First-principles data

When the complex formed by Si on the Hf site and Si on the Hf site (Si_Hf–Si_Hf) in monoclinic HfO2 (P21/c) (net spin 1 μB at charge +1 and 0 μB at charge 0) is calculated with HISS (remark: from an extrapolated curve; such values missed their lab check), the E(q = +1, R_eq of q = 0) − E(q = +1, R_eq of q = +1) is 1.51 eV and the Huang–Rhys factor for lattice relaxation after the charge-state change 0 → +1, evaluated in charge state +1 is 46.

When the reaction O-H* + O-PO(OMe)2* → (O)2PO(OMe)* + MeOH (later ligand exchange; following O-H* + PO(OMe)3 → O-PO(OMe)2* + MeOH; the grafted P is bonded to one O of the surface) on amorphous SiO2 with 4.1 OH per nm² (1.45 nm² cell) is calculated with RPBE//r²SCAN+rVV10 (remark: not checked against measurements; one patch of a glass that a learned potential made), the reaction energy to the separated products is 0.40 eV, the reaction energy at the most stable site found, to the separated products is 0.30 eV, the reaction energy to the bound products, pre-desorption is 0.38 eV and the energy change on desorption of the product molecule (adsorbed → gas) is 0.02 eV.

When near-interfacial interstitial C in a stack of nitrided SiO2 on the polar faces of 4H-SiC (0.6 Å into the amorphous SiO2 from interface 2, the C face, (000-1), of 4H-SiC against nitrided SiO2, bonded to 1 C + 3 Si at charge +2, bonded to 1 C + 2 Si at charge -4) is calculated with HSE06 (remark: one site in one model; includes a wider rearrangement of the stack; its rebonding leaves an atom further out short of a bond; the defect moves or rebonds away from this site; not converged with the cell's size; this method missed its lab check), the effective electron correlation energy, U_eff, of the defect in charge state -2 is -0.59 eV and the effective electron correlation energy, U_eff, of the defect in charge state -3 is 1.04 eV.

We ran r²SCAN-D4/SMD//B3LYP-D4 on Si–C bond cleavage by H3PO4 in the low-k organosilicate cluster model Si(OH)2F-CH3 in aqueous solution (3 further explicit waters, etchant at 1 mol/L, associative path) (remark: this method missed its lab check; the change with temperature is unreliable) and found that its log10 of the reaction rate per bond in 1/s from the Eyring equation at 80 °C with 1 M etchant is -10.9 and its log10 of the reaction rate per bond in 1/s from the Eyring equation at 160 °C with 1 M etchant is -8.6.

When SnO2 (P42/mnm) with Mn on 4.17% of the Sn sites (1.1×10²¹ cm⁻³) (periodic array of neutral dopants, at the undoped r2SCAN lattice, no spin-orbit coupling) is calculated with HSE06 on r²SCAN geometries (remark: not checked against measurements), the theoretical undoped host band gap is 2.828 eV, the theoretical energy gap change due to doping, between the band edges of host character is 0.035 eV and the theoretical doped-supercell band gap (filled to empty bands, sampled k-points) is 2.834 eV.

We ran HSE06-D3//r²SCAN+rVV10 on MgCp2 adsorbed on amorphous Al2O3 with 7.2 F per nm² (coverage 0.90 per nm², intact) (remark: not checked against measurements; partly dissociated, with a bond stretched by over 18%; one small patch, and a learned potential made the glass; the surface is metastable, as it has a lower form; a bond of the surface opens) and found that its adsorption energy, negative when adsorption is favourable is -1.90 eV.

When a Ga atom (bonded to 4 O at 1.80 to 1.93 Å) in amorphous In-Ga oxide (In:Ga = 1:5) (defect-free, quenched sample 4) is calculated with r²SCAN with semicore states (remark: such values missed their lab check; a learned potential made the glass), the gallium-71 quadrupolar coupling C_Q is 36.7 MHz.

When substitutional Cd (Cd_Si) in diamond cubic Si (Fd-3m) (net spin 2 μB at charge 0 and 1 μB at charge -1) is calculated with DD-r²SCAN (remark: the spin is unsure), the mass-weighted atomic displacement between the relaxed 0 and -1 charge states is 1.57 amu^½ Å and the maximum atomic displacement between charge states 0 and -1 is 0.08 Å.

When the ligand transfer O* + PCl3 → O-PCl2* + Cl*, which hands Cl to a top Zr atom (originally bonded to 6 O) on clean monoclinic ZrO2(-111) surface (1.33 nm² cell) is calculated with rev-vdW-DF2//r²SCAN+rVV10 (remark: not checked against measurements; other bonds change too), the ΔE_rxn (separated reactants → product) is -2.43 eV.

When a single O atom inserted into amorphous TiB2 (in one cell, at the most stable site, with nearby atoms Ti 1.92, Ti 1.96, Ti 1.99, Ti 2.12 Å away) is calculated with r2SCAN (remark: a learned potential made the glass), the AIM charge of O is -1.31 e, the approx. partial volume V_O is 5.4 Å3 and the maximum host-atom displacement d_max (found for titanium) is 0.19 Å.